Formula, System, Theory, Remark, Result
a-InZnO (In:Zn = 1:3), "In atom (neighbours O at 2.06, 2.07, 2.17, 2.27, 2.36 and 2.46 Å; nearest metal Zn at 3.17 Å; 3.31 Å from the defect) at interstitial H (charge 0; as H on metal; nearest metals Zn at 1.7 Å, Zn at 2.1 Å, Zn at 2.8 Å, Zn at 3.0 Å and Zn at 3.1 Å)", r2SCAN, a learned potential made the glass; the structure isn't a minimum in HSE06; this form is never the stable one in HSE06, local s spin magnetization inside the PAW sphere -0.001 electrons; p-electron spin moment of the atom within its PAW sphere -0.001 electrons; d-orbital spin population in the atom's PAW sphere 0.000 electrons
a-GaZnO (Ga:Zn = 5:1), "O atom (neighbours Ga at 1.84 Å (which has 5 O), Ga at 1.85 Å (3 O), Zn at 2.04 Å (5 O); 3.39 Å from the defect) at an O vacancy holding two H (charge +1; as H2; the missing O was bonded to 3 Ga; nearest metals Ga at 1.7 Å, Ga at 2.6 Å, Ga at 2.8 Å, Ga at 2.9 Å and Ga at 3.4 Å)", LAK on r2SCAN geometries, a learned potential made the glass; this form is never the stable one in HSE06, local s spin magnetization inside the PAW sphere 0.007 electrons; p-electron spin moment of the atom within its PAW sphere 0.070 electrons